Calculations on tetragonal Cu₂NiCo (P4/mmm, No. 123) with DFT-PBEsol (remark: doubtful: the cell and its end members may not have kept one structure) yield an enthalpy of mixing ΔH_mix from the Pm3̄m end members Ni₃Co and Cu₃Co of 32.44 meV atom⁻¹.